Computed values

Crystal; Case; Functional; Remark; Result
a 5-atom W cluster on monolayer MoSe2; lowest form found, unreacted with the surface; rev-vdW-DF2; the same calculation in r2SCAN+rVV10 missed its lab check; "energy per atom relative to the bulk metal 3.45 eV; average binding energy per atom of the supported cluster, free-atom reference (positive = bound) 5.28 eV"
Rh_2 on Ru(0001)-(2×2)-O (0.25 ML, hcp sites); lowest-energy structure found, unreacted with the surface; r²SCAN+rVV10; "this method missed its lab check; the slab's magnetism may be an artefact"; "energy per atom relative to the bulk metal 1.42 eV; average binding energy per atom of the supported cluster, free-atom reference (positive = bound) 4.36 eV"
Ru_2 cluster on the clean m-ZrO₂(-111) surface; lowest-energy structure found, unreacted with the surface; PBEsol; the same calculation in r2SCAN+rVV10 missed its lab check; "energy per atom relative to the bulk metal 3.50 eV; average binding energy per atom of the supported cluster, free-atom reference (positive = bound) 4.27 eV"
Mo_6 cluster on the clean RuO₂(110) surface; lowest-energy structure found, unreacted with the surface; PBEsol; "the same calculation in r2SCAN+rVV10 missed its lab check; a larger cell may hold a lower, longer shape; rests on an intact structure that is metastable against reacting with the surface; the slab's magnetism may be an artefact; the flat form may be barely stable, or a saddle; the flat form isn't level"; "energy per atom relative to the bulk metal 0.91 eV; average binding energy per atom of the supported cluster, free-atom reference (positive = bound) 6.21 eV; splitting energy into 3-atom + 3-atom adsorbed clusters -0.82 eV"
6-atom W cluster on CH₃-covered Si(111) with full coverage of one CH₃ on each top-layer Si atom; lowest-energy structure found, unreacted with the surface; PBEsol; the same calculation in r2SCAN+rVV10 missed its lab check; "energy per atom relative to the bulk metal 3.73 eV; average binding energy per atom of the supported cluster, free-atom reference (positive = bound) 5.42 eV"
Ru_5/TiN(111)-Ti (clean surface, Ti-terminated); lowest-energy structure found, unreacted with the surface; PBEsol; "the same calculation in r2SCAN+rVV10 missed its lab check; includes a change of the slab's own moment; a much lower form may have been missed; a larger cell may hold a lower, longer shape; the slab's magnetism may be an artefact"; "energy per atom relative to the bulk metal 0.41 eV; average binding energy per atom of the supported cluster, free-atom reference (positive = bound) 7.36 eV; splitting energy into 3-atom + 2-atom adsorbed clusters -0.16 eV"
a 3-atom Pd cluster on bare α-Al2O3(0001); lowest form found, unreacted with the surface; r²SCAN+rVV10; "this method missed its lab check; this method wrongly makes the bulk metal magnetic; the flat form isn't level"; energy per atom relative to the bulk metal 1.91 eV
Al6 cluster on defective freestanding 1L-MoS₂, with 1 of every 16 top-face S atoms missing; lowest-energy structure found, unreacted with the surface; rev-vdW-DF2; the same calculation in r2SCAN+rVV10 missed its lab check; "energy per atom relative to the bulk metal 0.73 eV; average binding energy per atom of the supported cluster, free-atom reference (positive = bound) 2.62 eV"
a 6-atom Ru cluster on α-cristobalite SiO2(101) with 4.9 NH2 per nm²; lowest form found, unreacted with the surface; r²SCAN+rVV10; "this method missed its lab check; may include a change of the surface itself; the surface is metastable, as it has a lower form"; "energy per atom relative to the bulk metal 2.92 eV; average binding energy per atom of the supported cluster, free-atom reference (positive = bound) 3.75 eV; splitting energy into 4-atom + 2-atom adsorbed clusters 4.40 eV"
W_4/1T-PtSe₂ (monolayer); lowest-energy structure found, unreacted with the surface; rev-vdW-DF2; "the same calculation in r2SCAN+rVV10 missed its lab check; rests on an intact structure that is metastable against reacting with the surface"; "energy per atom relative to the bulk metal 3.36 eV; average binding energy per atom of the supported cluster, free-atom reference (positive = bound) 5.37 eV; splitting energy into 2-atom + 2-atom adsorbed clusters 5.33 eV"
cluster of 6 W atoms on a MoTe₂ monolayer; lowest-energy structure found, unreacted with the surface; PBEsol; "the same calculation in r2SCAN+rVV10 missed its lab check; rests on an intact structure that is metastable against reacting with the surface"; "energy per atom relative to the bulk metal 3.24 eV; average binding energy per atom of the supported cluster, free-atom reference (positive = bound) 5.90 eV; splitting energy into 4-atom + 2-atom adsorbed clusters 6.58 eV; splitting energy into 3-atom + 3-atom adsorbed clusters 7.17 eV"
Ag_6 supported on non-terminated Ge(100) with a p(2×2) buckled-dimer structure; lowest-energy structure found, unreacted with the surface; r²SCAN+rVV10; this method missed its lab check; "energy per atom relative to the bulk metal 0.45 eV; average binding energy per atom of the supported cluster, free-atom reference (positive = bound) 2.72 eV; splitting energy into 4-atom + 2-atom adsorbed clusters 0.44 eV; splitting energy into 3-atom + 3-atom adsorbed clusters 0.75 eV"
a 4-atom Ru cluster on β-Si3N4(10-10) with 4.5 NH2 and 4.5 NH per nm²; lowest form found, unreacted with the surface; PBEsol; "the same calculation in r2SCAN+rVV10 missed its lab check; may include a change of the surface itself"; "energy per atom relative to the bulk metal 3.22 eV; average binding energy per atom of the supported cluster, free-atom reference (positive = bound) 4.54 eV; splitting energy into 2-atom + 2-atom adsorbed clusters 4.94 eV"
Co_3 cluster on the clean MgO(100) surface; lowest-energy structure found, unreacted with the surface; r²SCAN+rVV10; "this method missed its lab check; the reference is hcp Co, though this method puts fcc lower"; energy per atom relative to the bulk metal 2.53 eV
adsorbed Co cluster of size n = 4 on Cu(100); lowest-energy structure found, unreacted with the surface; r²SCAN+rVV10; "this method missed its lab check; the reference is hcp Co, though this method puts fcc lower"; energy per atom relative to the bulk metal 1.04 eV
a 3-atom Pd cluster on Mo(110); lowest form found, unreacted with the surface; RPBE; "the same calculation in r2SCAN+rVV10 missed its lab check; this method wrongly makes the bulk metal magnetic"; energy per atom relative to the bulk metal -0.71 eV
Pd_3/WC(0001)-W (clean surface, W-terminated); lowest-energy structure found, unreacted with the surface; r²SCAN+rVV10; "this method missed its lab check; this method wrongly makes the bulk metal magnetic"; energy per atom relative to the bulk metal -0.52 eV
supported W_5 cluster on bare α-MoO₃(010); lowest-energy structure found, unreacted with the surface; r²SCAN+rVV10; "this method missed its lab check; may include a change of the surface itself; an atom lies within the surface; a much lower form may have been missed; rests on an intact structure that is metastable against reacting with the surface"; "energy per atom relative to the bulk metal 1.58 eV; average binding energy per atom of the supported cluster, free-atom reference (positive = bound) 6.78 eV; splitting energy into 3-atom + 2-atom adsorbed clusters -0.22 eV"
Pd_6 adsorbed on pristine β-Mo₂N(001); lowest-energy structure found, unreacted with the surface; r²SCAN+rVV10; "this method missed its lab check; the slab's magnetism may be an artefact; this method wrongly makes the bulk metal magnetic"; energy per atom relative to the bulk metal 0.09 eV
2-atom Co cluster on chlorinated monoclinic HfO2(-111), with 2.3 terminal Cl and 6.9 bridging Cl per nm²; energetically lowest form found, including reactive binding to the surface; r²SCAN+rVV10; "this method missed its lab check; it reacts with the surface, and a lower structure may well be missing; the reference is hcp Co, though this method puts fcc lower"; energy per atom relative to the bulk metal 1.93 eV